Formula  Space group  System  Method  Remark  Result  observed
Ga$_2$NAs  No. 115  -  hybrid DFT (HSE06)  -  calculated smallest direct gap 0.338 eV  -
ZrSn$_2$S$_4$Se$_2$  No. 156  -  hybrid DFT (HSE06)  -  calculated smallest direct gap 1.875 eV  -
Ta$_2$Nb$_3$CN$_4$  No. 156  -  DFT (r2SCAN)  -  density of states within about 0.2 eV of the Fermi level 0.279 states/eV per atom  -
alpha-quartz GeO2  P3221  -0.75% uniaxial strain along [1-100]  DFT-PBEsol  -  calculated smallest direct gap 3.411 eV  unstrained GeO2 (hexagonal, quartz type, P3121): band gap 6.6 eV
titanium orthosilicate  No. 5  biaxial ε$_∥$ = +1.5%, (001) plane  WC  -  mean in-plane stress, positive in tension 2.289 GPa  -
TaNb$_2$MoCo$_8$  No. 160  -  MACE-MPA-0 (machine-learned potential)  without LO-TO splitting  top optical phonon 319 cm⁻¹  -
NaLaScNbO$_6$  No. 12  uniaxial strain ε = +3% along [100]  DFT (r2SCAN)  -  energy relative to the unstrained cell 7.718 meV/atom; uniaxial stress, positive in tension 6.395 GPa  -
VCr$_3$Si$_4$  No. 146  -  DFT (LDA)  -  calculated band gap 0.00 eV  -